Calculated properties

Compound & Case & Method & Remark & Reaction energy per molecule (from the uncoated surface and the gas, negative if favourable) [eV] \\
\hline
unmodified copper (111) & ordered monolayer of the sulfonic acid C6H6O3S (R-SO3H → RSO3* + ½ H2, R = phenyl), 4.55 × 10¹⁴ molecules/cm², 2 per cell & optB88-vdW on rev-vdW-DF2 geometries & not checked against measurements & -1.52 \\